According to r2SCAN, zinc-blende Al0.67Sc0.33N doped with 18.8% Mg on the cation sublattice and compensated by 6.25% vacancies on the N sublattice (stress-free, one quasi-random Al23Sc16Mg9N45 cell) (remark: not checked against measurements) has a lattice parameter a of 4.634 Å. At the r2SCAN-D4//ωB97X-D3(BJ) level, the gas-phase DI channel e⁻ + SnH3(NCO) → 2e⁻ + SnH2(NCO)⁺ + H (remark: not checked against measurements) shows a thermochemical reaction threshold ΔE(0 K) of 10.88 eV. At the rev-vdW-DF2//r2SCAN+rVV10 level, Si(100) slab with F surface coverage of 8.5 atoms per square nanometre, built from the bare p(2×2) surface with buckled dimers (1.18 nm² cell) (remark: a rebuilt layer, which a real surface needn't reach; r2SCAN+rVV10 missed its lab check on level shifts) shows a shift of the vacuum level from the unmodified surface, relative to the potential deep in the slab of 1.25 eV. According to HSE06, Cl(Se) in 2H-molybdenum diselenide (P6_3/mmc) (remark: not converged with the cell's size; this method missed its lab check on levels) has a full width at half maximum of the emission band at 300 K for hole capture at charge 0 of 0.22 eV.